crystal, symmetry, method, result
AlS, P63/mmc, "AMSET without the carriers' screening of phonons (r²SCAN's bands fitted to HSE06's, with spin-orbit coupling)", mobility of electrons at 600 K by AMSET 36 cm²/(V s); peak power factor with electrons at 600 K by AMSET 15.8 μW/(cm K²); Seebeck coefficient with 10¹⁹ electrons per cm³ at 600 K by AMSET -397 μV/K; peak figure of merit with electrons at 600 K for an assumed lattice 0.63; mobility of electrons at 600 K by AMSET along the second-best axis 39 cm²/(V s); rate at which polar phonons scatter electrons in the pure crystal at 600 K 78.9 per ps
Ti2TaSn, Cmcm, r2SCAN, mean ε2 of the transitions between bands from 800 to 2500 nm 38.3; mean absorption of a small sphere in water from 700 to 1350 nm 5.0 μm² per μm³; mean absorption of a small sphere in water from 400 to 700 nm 13.5 μm² per μm³